First-principles data

formula & symmetry & case & method & remark & result \\
\hline
amorphous InGaZnO4 of low density (4.75 g/cm³) & - & O atom (neighbours Zn at 1.87 Å (which has 4 O), In at 2.03 Å (4 O), In at 2.05 Å (5 O); 2.51 Å from the defect) at an O vacancy holding one H (charge +1; as H on metal; the missing O was bonded to 3 In; nearest metals In at 2.2 Å, In at 2.2 Å, In at 3.0 Å, Zn at 3.2 Å and In at 3.7 Å) & r2SCAN & not checked against measurements; a learned potential made the glass; without the cell's charged background, about 0.2 eV higher per unit of positive charge; with the core hole its sign may differ & initial-state O 1s binding energy relative to the average for oxygen in the defect-free film -0.03 eV; initial-state O 1s core-level binding energy shift relative to the same atom in the defect-free structure 0.48 eV \\
gas-phase reaction Ru(Me-amd)2(CO)2 → Ru(Me-amd)(CO)2 + Me-amd & - & Me-amd: N,N'-dimethylacetamidinato & PBE0-D3(BJ) & - & r$_{min}$(Ru–N), leaving ligand, reactant 2.080 Å; maximum Ru–N bond distance to the dissociating ligand in the undissociated reactant 2.122 Å; total bond order to the leaving ligand (Wiberg-Mayer analysis) 0.82; total Bader charge of the departing ligand in the reactant complex -0.43 e; D$_{e}$ (frozen fragment geometries) 440 kJ mol⁻¹ \\
w-Al$_{0.67}$Sc$_{0.33}$N(0001) capacitor (Pt(111) electrodes, shorted, V = 0) & - & 8 cation planes thick, ordered alloy with zigzag chains of the rarer cation, at +1% biaxial strain, fcc Pt strained to fit the film, abrupt single-domain model & r2SCAN+rVV10 & not checked against measurements & P$_{z}$(film center)/P$_{z}$(bulk) 102 % \\
fifth transition state in the aqueous cleavage of the Si-N bond of Si(NH2)F2-NH2 (a cluster model of silicon nitride) by water (helped by H3PO4) & - & 3 further explicit waters, etchant at 1 mol/L, associative path; at this point: Si-O breaks & B3LYP-D4/C-PCM & - & Si-N bond distance (bond to the leaving group) 1.899 Å; magnitude of the unstable-mode frequency 81 1/cm \\
vacancy-compensated Mg-doped HfO$_{2}$ in the antipolar Pbca structure, 9.38% Mg on cation sites, 4.69% V_O on O sites & - & stress-free, one quasi-random Hf29Mg3O61 cell & PBEsol & not checked against measurements & energy above the polar orthorhombic phase (Pca2_1) -14.2 meV per formula unit \\
breakup of an adsorbed B2 molecule into 2 surface-bound boron atoms on the Si-terminated (112) face of WSi$_{2}$ in its tetragonal structure & - & - & optB88-vdW//rev-vdW-DF2 & the same calculation in rev-vdW-DF2 missed its lab check; the surface itself rearranges; the barrier may be too low, as DFT didn't follow the whole path & activation barrier relative to the adsorbed reactant 1.62 eV \\
B at the Σ5 (001) twist grain boundary in fcc Rh & - & interstitial, 2.77 solute atoms per nm² & r2SCAN & the solute changed the boundary's structure & closest B-Rh approach 2.24 Å; Bader charge on the boron solute 0.07 e; solute-induced expansion normal to the boundary (relative to the clean boundary) 0.10 Å \\
OH-terminated amorphous Al$_{2}$O$_{3}$ (7.2 OH nm⁻²) & - & trimethylaluminium adsorbed, 1.11 nm² cell & HSE06-D3(BJ)//r2SCAN+rVV10 & not checked against measurements; includes a surface proton's move; one patch of a glass that a learned potential made; the slab has a lower form & molecular E$_{ads}$, negative for exothermic adsorption -1.93 eV \\
a free-standing (111) film of 2 cation layers cut from polar orthorhombic (Pca21) Hf0.5Zr0.5O2 & - & polar axis c, Hf and Zr in alternate planes, with 1 × (OH⁻ added on the positive face and H⁺ added on the negative face) per 45 Å² cell & PBEsol on r2SCAN+rVV10 geometries & not checked against measurements; sensitive to the arrangement of H & electron potential energy in vacuum outside the positive polar surface minus that outside the negative one 0.37 eV \\
the gas-phase ion-pair formation e⁻ + InMe(OAc) → InMe⁺ + OAc⁻ + e⁻ & - & - & PBE0-D3(BJ)//ωB97X-D3(BJ) & not checked against measurements & thermochemical threshold at 0 K 7.05 eV \\
unsupported (011) nanosheet comprising 8 cationic layers of orthorhombic Pca21-HfO$_{2}$ & - & polar axis c, with 1 × (Cl⁻ added on the positive face and H⁺ added on the negative face) per 37 Å² cell & r2SCAN+rVV10 & not checked against measurements & polar displacement at the film centre normalised to bulk, projected on the bulk polarisation direction 106 %; modulus of the in-plane polar displacement u$_{IP}$ (cations relative to anions, slab centre) 0.216 Å; relative cation–anion displacement at the centre of the film (positive for cations shifted towards the positive surface) 0.217 Å \\
gas-phase reaction V(NtBu)Br3 → V(NtBu)Br2 + Br & - & - & r2SCAN-D4//PBE0-D3(BJ) & - & bond dissociation enthalpy at 298 K 308.6 kJ mol⁻¹ \\
beta-Ga2O3 & C2/m & vacancy of Ga, charge -1, spin 1, on the Ga site with 4 O at a mean 1.84 Å, about C2h symmetry, nucleus: Ga with 6 O at 1.92 to 2.09 Å, 1.97 Å from the atom with the most spin, mean of 4 alike & r2SCAN on HSE06 geometries & the isotropic part lacks core polarization; in a test radical the isotropic part was over 25% off the all-electron value & ⁶⁹Ga isotropic hyperfine coupling -45.8 MHz; ⁶⁹Ga anisotropic hyperfine parameter b (A∥ = a + 2b) -0.25 MHz \\
the reaction Ru(dmbd)(CO)* → Ru(dmbd)* + CO* on Ru(10-11) & - & dmbd: 2,3-dimethylbutadiene & rev-vdW-DF2 & this method puts whole depositions too far uphill & reaction energy with each species adsorbed separately 0.08 eV \\
one O atom filling a single Co vacancy 0.2 Å beneath the Al/Co-terminated (110) facet of CoAl & - & O relaxes off the site & rev-vdW-DF2 & this method missed its lab check on pure metals; metastable, as the impurity lies lower away from the site & E$_{f}$(O_Co) referenced to H$_{2}$O(g) − H$_{2}$(g) and to FM bulk Co -0.32 eV; segregation energy relative to the equivalent site 4.1 Å below the surface (negative if this site is favored) -1.92 eV \\
the gas-phase dissociative electron attachment e⁻ + GeMe2Cl → GeMeCl⁻ + CH3 & - & - & B2GP-PLYP-D3(BJ)//ωB97X-D3(BJ) & not checked against measurements & thermochemical threshold at 0 K 0.71 eV \\
gas-phase dissociation NbF5(AsH3)⁺ (in loosely held pieces) → NbF4(AsH3)⁺ + F & - & - & ωB97M-V//ωB97X-D3(BJ) & not checked against measurements & ΔE of dissociation at 0 K 3.14 eV \\
SiCl2F2 adsorbed on Si-terminated PtSi(011) (axes b < a < c) & - & - & detailed balance with unit sticking on r2SCAN+rVV10//rev-vdW-DF2 & the same calculation in rev-vdW-DF2 missed its lab check on binding energies & log10 of the desorption rate constant in s⁻¹ at 200 °C 12.6; log10 of the desorption rate constant in s⁻¹ at 300 °C 13.1; log10 of the desorption rate constant in s⁻¹ at 400 °C 13.4 \\
the reaction Rh(cyclo[CCHCHCHCH])(CO)2* → Rh(CO)2* + cyclo[CCHCHCHCH]* on Al/Rh-terminated RhAl(110) & - & - & RPBE//rev-vdW-DF2 & the barrier may be too low, as DFT didn't follow the whole path & activation barrier relative to the adsorbed reactant 0.78 eV \\
t-ZrO$_{2}$ (space group P42/nmc) co-doped with 6.25% Al and 3.12% Ge on cation sites plus 1.56% compensating V_O per O site & - & stress-free, one quasi-random Zr29Al2GeO63 cell & r2SCAN+rVV10 & not checked against measurements & short lattice constant of the pseudocubic cell 5.072 Å; median of the three pseudocubic lattice parameters 5.075 Å; pseudocubic long-axis length 5.184 Å \\
Pt(001)/P4mm-PbTiO$_{3}$(001)/Pt(001) junction in short circuit & - & 17 cation planes thick, ending in PbO, fcc Pt strained to fit the film, abrupt single-domain model, with La in place of all the outermost cations at its top interface & RPBE on r2SCAN+rVV10 geometries & not checked against measurements; carriers spilled into the film in r2SCAN+rVV10, so barriers and fields reflect a pinned band edge, not the interface; a band edge is near the Fermi level in r2SCAN+rVV10, so carriers may spill into the film & average electron barrier of the two contacts, poled up minus poled down -0.90 eV \\
gaseous Sb(NH2)2 & - & name: diamidoantimony & binary-encounter-Bethe (BEB) theory on Hartree-Fock orbitals with an ωB97M-V threshold & not checked against measurements & Maxwellian electron-impact ionization rate coefficient at T$_{e}$ = 2 eV 8.6e-16 m³/s; Maxwellian electron-impact ionization rate coefficient at T$_{e}$ = 3 eV 4.4e-15 m³/s; Maxwellian electron-impact ionization rate coefficient at T$_{e}$ = 5 eV 2e-14 m³/s; Maxwellian electron-impact ionization rate coefficient at T$_{e}$ = 10 eV 8.2e-14 m³/s \\
the aqueous oxidation of the Ge-Si bond of GeH(SiH3)F-SiH3 (a cluster model of SiGe) by HO2⁻ & - & 3 further explicit waters, etchant at 1 mol/L, multistep oxidation & PBE0-D3(BJ)/SMD//B3LYP-D4 & this method missed its lab check; the vibrations don't confirm a saddle & Gibbs energy of the second transition state relative to the separated reactants (Si-O forms and Ge-O breaks, 25 °C) 24.9 kJ/mol \\
interstitial C at the (110) twin boundary in MnP-type NiSi & - & 1.47 solute atoms per nm² & LAK + Landauer transport & the same calculation in r2SCAN missed its lab check on pure metals' clean boundaries & excess specific resistance relative to the clean boundary 0.46 fΩ m²; specific resistance (resistance × area) 1.64 fΩ m²; ⟨R⟩, average electron reflection probability 49.6 %; areal Landauer conductance 0.3019 ×10¹⁵ S/m² \\
bixbyite indium sesquioxide & - & point defect Cu$_\text{i}$, charge +1, no free-carrier scattering & PBEsol (partly with r2SCAN force constants) + T-matrix and Boltzmann transport & the same calculation in r2SCAN missed its lab check on dopants that give free carriers; the defect's scattering is probably a little low; rough, as an atom is too loosely held to be harmonic & critical defect concentration for a 10% drop in κ$_{L}$ at 300 K 4.1e+18 cm⁻³; critical defect concentration for a 50% drop in κ$_{L}$ at 300 K 1.2e+20 cm⁻³ \\
(101)-oriented α-cristobalite SiO$_{2}$ with single ≡Si–OH groups at a surface concentration of 4.9 nm⁻² & - & reaction O-[C3H9Si]* + Ru(EtCp)2 → O-Ru(EtCp)* + [C3H9Si]EtCp (Ru(EtCp)2 = bis(ethylcyclopentadienyl)ruthenium) at a full inhibitor layer of (dimethylamino)trimethylsilane (bound by SiMe3(NMe2) + H* → SiC3H9* + C2H7N; 2.5 per nm²), 1.63 nm² cell, gas at 10 Pa & transition-state theory on HSE06-D3(BJ)//r2SCAN+rVV10 & not checked against measurements; from a constrained structure, not a true saddle; the final products' energy is unknown; with estimated vibrations & log10(r$_{net}$ / s⁻¹) per site at 150 °C, competing reactions neglected -60.6; log10(r$_{net}$ / s⁻¹) per site at 250 °C, competing reactions neglected -49.6; log10(r$_{net}$ / s⁻¹) per site at 350 °C, competing reactions neglected -42.2 \\
HNMe2 adsorbed on Si(100)-(2×1), with one OH and one H on each dimer, and every OH on the same side of the row & - & coverage 0.85 per nm², intact & r2SCAN+rVV10 & not checked against measurements & adsorbate binding energy E$_{b}$ (more negative = stronger binding) -0.84 eV \\
gas-phase reaction HF → F + H & - & - & PBE0-D3(BJ) & not checked against measurements & molar reaction enthalpy at 298 K 550.3 kJ mol⁻¹; ΔS$_{rxn}$ (298 K, 1 bar) 100 J/(mol K) \\
the reaction CH2N* → HCN* + H* on Ru/Si-terminated CsCl-type RuSi(110) & - & - & RPBE//rev-vdW-DF2 & - & activation barrier relative to the adsorbed reactant 1.45 eV \\
zinc-blende carborundum & - & point defect V$_\text{Si}$, 3C polytype, charge -1, spin 3/2, about Td symmetry, nucleus: C with 4 Si at 1.88 to 1.91 Å, 2.96 Å from the atom with the most spin, mean of 12 alike & HSE06 & - & ¹³C Fermi contact term a 4.83 MHz; ¹³C anisotropic hyperfine parameter b (A∥ = a + 2b) 1.20 MHz; local spin population from Voronoi analysis 0.031 electrons; integrated s spin density inside the atomic PAW sphere 0.003 electrons; p contribution to the site's PAW-sphere spin magnetisation 0.017 electrons \\
gas-phase reaction SiCl2I2 → SiCl2 + I2 & - & - & rev-vdW-DF2//PBE0-D3(BJ) & not checked against measurements & molar reaction enthalpy at 298 K 250.4 kJ mol⁻¹ \\
gaseous P(vinyl)⁺ & - & doublet, rearranged, cation of: vinylphosphorus & ωB97X-D3(BJ) & - & shortest phosphorus–carbon distance 1.709 Å \\